Computed values

Formula  Space group  System  Theory  Remark  Result
a-Ti₂₄W₃₆N₄₀  -  melt-quench model  GGA-PBEsol  its elements have begun to separate, so it may depend on the cell's size; a learned potential made the glass  mass per unit volume 11.4 g/cc
tetragonal P42/nmc HfO₂ with La substituting 12.5% of the cation sites and charge-compensating vacancies on 3.12% of the O sites  -  in-plane lattice fixed to the polar phase's (001) plane at +2% biaxial strain, most stable orientation of this phase, one Hf₂₈La₄O₆₂ special quasirandom structure  r2SCAN+rVV10  the tetragonal cell is distorted, and is tetragonal only on average  calculated density 9.581 g/cc; effective IR-active phonon frequency 236 cm-1
solid V(S2CNEt2)3  -  molecular solid crystallizing in P21/c, primitive cell containing 4 formula units  rev-vdW-DF2  -  crystal density 1.450 g/cc; unique-axis lattice constant 10.145 angstrom
solid Fe(C12H20P)2 (C12H20P has SMILES CCc1[p-]c(CC)c(CC)c1CC)  -  molecular solid crystallizing in C2/c, primitive cell containing 4 formula units  rev-vdW-DF2  -  crystal density 1.294 g/cc; unique-axis lattice constant 8.894 angstrom
TiSi2  Fddd  randomly placed Mo atoms on Ti sites, 11.9 per 100 lattice sites, or 36% of the Ti sites  GGA-PBEsol  -  theoretical density 4.95 g/cc; volumetric strain with respect to the ideal crystal with an equal number of sites (error bar of at least 0.5 percentage points) -1.6 %
solid Ti(C18H15As)2Cl4 (C18H15As has SMILES c1ccc([As](c2ccccc2)c2ccccc2)cc1)  -  molecular crystal, sp. gr. P1̄, primitive cell with 1 formula unit, fully ordered model (real crystal disordered)  rev-vdW-DF2  -  crystal density 1.601 g/cc; wavenumber of the lowest-lying optical phonon at the Brillouin zone center 37 cm-1
Al₂Cu  I4/mcm  randomly distributed substitutional Sn on Al sites, c = 24.8/100 per lattice site, or 37% relative to Al sites only  GGA-PBEsol  -  theoretical density 6.22 g/cc; volumetric strain with respect to the ideal crystal with an equal number of sites (error bar of at least 0.5 percentage points) 14.0 %
a-Ir₂₄Ta₃₆N₄₀  -  melt-quench model  GGA-PBEsol  its elements have begun to separate, so it may depend on the cell's size; a learned potential made the glass  mass per unit volume 14.3 g/cc
Al₂La  Fd3̄m  vacancies created by randomly removing La atoms, c = 5.9/100 per lattice site, or 18% relative to La sites only  GGA-PBEsol  -  theoretical density 4.37 g/cc; volumetric strain with respect to the ideal crystal with an equal number of sites (error bar of at least 0.5 percentage points) -2.3 %
polar orthorhombic (Pca21) Hf0.5Zr0.5O2 with N on 3.12% of the anion sites and compensating vacancies on 1.56% of the O sites  -  (111) film at +2% biaxial strain, one quasi-random Hf16Zr16O61N2 cell  r2SCAN+rVV10  -  calculated density 8.021 g/cc; effective IR-active phonon frequency 287 cm-1
amorphous Ir54Ta36N10  -  melt-quenched  GGA-PBEsol  a learned potential made the glass  mass per unit volume 18.7 g/cc
solid La(C13H28N3)3 (C13H28N3 has SMILES CC(C)N=C([N-]C(C)C)N(C(C)C)C(C)C)  -  molecular solid in P21/c, primitive cell of 4 formula units, assumed to pack like the corresponding cerium compound  rev-vdW-DF2  -  crystal density 1.196 g/cc; unique-axis lattice constant 19.580 angstrom
tetragonal (P42/nmc) HfO2 with Ba on 3.12% of the cation sites and Mo on 3.12% of the cation sites  -  stress-free, one quasi-random Hf30BaMoO64 cell  r2SCAN+rVV10  the tetragonal cell is distorted, and is tetragonal only on average  calculated density 10.174 g/cc; effective IR-active phonon frequency 191 cm-1
solid Tb(diglyme)(hfac)3  -  molecular crystal, Pna2₁ (No. 33), 4 formula units per cell  rev-vdW-DF2  -  crystal density 1.983 g/cc; smallest of the lattice parameters a, b and c 11.154 angstrom; lattice constant along the cell axis of intermediate length 12.377 angstrom; length of the longest crystallographic axis 22.187 angstrom
HfO₂:(Y,Mo) in the polar Pca2₁ phase, on 6.25% and 3.12% of cation sites respectively  -  fully relaxed Hf₂₉Y₂MoO₆₄ supercell, one special quasi-random structure  r2SCAN+rVV10  -  calculated density 10.062 g/cc; effective IR-active phonon frequency 301 cm-1
solid W(C14H25N2)2O2 (C14H25N2 has SMILES CC(=NC1CCCCC1)[N-]C1CCCCC1)  -  molecular crystal, space group Pna21, 4 formula units per primitive cell, hypothetical packing copied from the Mo analogue  rev-vdW-DF2  -  crystal density 1.545 g/cc; smallest of the lattice parameters a, b and c 11.392 angstrom; lattice constant along the cell axis of intermediate length 11.562 angstrom; length of the longest crystallographic axis 21.491 angstrom